At the vdW-DF-cx level, Li4HCl2Br [P2/m] shows an atomic volume of 16.4 Å^3/atom.
At the HSE06 level, orthorhombic BaSrSnO₄ [Cmcm, No. 63] shows a lattice parameter along the a axis of 5.805 Å, a lattice parameter b of 12.93 Å, a c of 5.809 Å, a density of 6.210 g/cm³ and a nearest-neighbor distance averaged over all atoms of 2.186 Å.
According to PET-MAD-S 1.6 (machine-learned potential), tetragonal Cs₂CdCl₃I [I4mm, No. 107] has a B0 of 16 GPa.
According to r²SCAN, monoclinic CsRbHfBr₄I₂ [Cm, No. 8] has an atomic volume of 39.1 Å^3/atom.
According to PBEsol, AuPd3 [I4/mmm] has a calculated band gap of 0.00 eV.
According to SOGGA, rhombohedral Li₂BaMg₂Ga₂ [R3̄m, No. 166] has an electronic DOS in a window of about ±0.2 eV centered on the Fermi energy of 0.681 states/eV per atom.
At the PET-OMAD-S (machine-learned potential) level, rhombohedral ordered Mo₀.₂₅W₀.₇₅Se₃ [R3̄, No. 148] shows a polycrystalline transverse sound velocity of 2.397 km s⁻¹ and a Debye temperature from elastic constants of 284.2 K.
According to BEEF-vdW, LaLu2NO2 [P-3m1] has a ΔEf of -2.54 eV atom⁻¹.
According to mBEEF, tetragonal Ti₂TaZrN₄ [I4/mmm, No. 139] has an electronic DOS in a window of about ±0.2 eV centered on the Fermi energy of 0.421 states/eV per atom.
At the r2SCAN+SOC level, orthorhombic AuPd [Pmmn, No. 59] (on the lattice of AuCu) (remark: doubtful: it relaxed to a cell whose proportions differ from the given one's by over 8%) shows an electronic DOS in a window of about ±0.2 eV centered on the Fermi energy of 0.631 states/eV per atom and an average electron speed at the Fermi level of 4.748 10⁵ m/s.
At the r²SCAN level, tetragonal Cs₂Ba₂AsSb [P4mm, No. 99] shows a wavenumber of the lowest-lying optical phonon at the Brillouin zone centre (negative if imaginary) of 19.12 cm⁻¹, an orientationally averaged electronic relative permittivity εr,∞ of 5.872 and a directionally averaged long-wavelength refractive index of 2.423.
According to LDA (VWN), monoclinic CuAuAg₄ [C2/m, No. 12] (remark: doubtful: it includes the strain energy of another functional's geometry) has a ΔH_mix relative to AuAg₂ (Immm) and CuAg₂ (Immm) of 15.69 meV atom⁻¹.
According to PBEsol, ZnAlPSe [R3m] has a directionally averaged long-wavelength refractive index of 2.789.
At the HSE06 level, Pb2SnSTe2 [Imm2] shows an atomic volume of 31.3 Å^3/atom.
At the PBEsol level, tetragonal ZrCuAg₂ [I4̄m2, No. 119] (on the lattice of ZrAuAg2) shows an electronic DOS in a window of about ±0.2 eV centered on the Fermi energy of 0.711 states/eV per atom, an average electron speed at the Fermi level of 3.886 10⁵ m/s, a directionally averaged bare plasma frequency of 4.289 eV, an ωp (basal plane) of 4.627 eV, an intraband plasma frequency ωp (E ∥ c) of 3.515 eV and a mean ρ0 × λ over crystal directions of 12.06 10⁻¹⁶ Ω m².
According to DSH, cubic ordered Na₁.₇₅Li₀.₂₅Te [P4̄3m, No. 215] has a calculated band gap of 3.70 eV.